Q: What does r2SCAN+rVV10 shifted to the HSE06 gap give for Ba2Cd2As3 [C2/m]?
A: The theoretical absorption onset energy minus bandgap is 0.08 eV, the optical absorption edge at 10 μm⁻¹ (direct transitions only) is 1.69 eV, the α_direct at λ = 589 nm is 13 per μm and the ideal PCE at 0.5 μm absorber thickness (direct transitions only) is 17.2 %.

Q: What does r²SCAN give for TiNbCr [Imma]?
A: The volume is 16 Å³ per atom.

Task: estimate the r²SCAN result for La2CoAuN [P4/mmm].
Answer: real permittivity ε′ at 633 nm -2.4 and absorptive part ε_2 of the complex permittivity for 633 nm light 16

Q: What does HSE give for Pb4HgSe5 [I4/mmm]?
A: The theoretical band gap is 0.0 eV.

Q: What does r²SCAN give for Pt4GaSi3 [Pm]?
A: The 3p orbital population per Si atom (occupied states) is 2.7 and the occupied Si 3p band center relative to the Fermi level is -5.01 eV.

Task: estimate the HSE result for ZnMn10N8 [C2/m].
Answer: theoretical band gap 0.0 eV

Task: estimate the r2SCAN+U result for YMnF5 [C2/c].
Answer: E_form -3.8 eV/atom

Q: What does r2SCAN+rVV10 shifted to the HSE06 gap give for Tl2CeUS4 [P2/m]?
A: The theoretical absorption onset energy minus bandgap is 0.10 eV, the optical absorption edge at 10 μm⁻¹ (direct transitions only) is 1.65 eV, the α_direct at λ = 589 nm is 19 per μm and the ideal PCE at 0.5 μm absorber thickness (direct transitions only) is 29.3 %.

Q: What does r2SCAN + spin-orbit coupling give for K4Na2Si6O15 [C2/c]?
A: The spin splitting ΔE_VB is 0.00 meV, the VB spin-splitting coefficient α is 0.00 eV Å, the spin splitting of the conduction band is 0.00 meV and the CB spin-splitting coefficient α is 0.00 eV Å.

Q: What does r²SCAN give for UB2 [P6/mmm]?
A: The 6d orbital population per U atom (occupied states) is 2.6, the occupied U 6d band center relative to the Fermi level is -3.60 eV, the 5f orbital population per U atom (occupied states) is 2.9, the occupied U 5f band center relative to the Fermi level is -1.03 eV, the 2p orbital population per B atom (occupied states) is 2.2 and the occupied B 2p band center relative to the Fermi level is -3.75 eV.

Q: What does r2SCAN+U give for TlAcFe2O6 [Imm2]?
A: The volume is 12 Å³ per atom.

Task: estimate the r2SCAN+U shifted to the HSE06 gap result for LiUIBr4 [C2/m].
Answer: static index of refraction (electronic only) 1.77, optical dielectric constant 3.14, real part of the complex refractive index at 589 nm 1.83, static electronic birefringence 0.040, 589 nm birefringence 0.060 and Abbe no. 16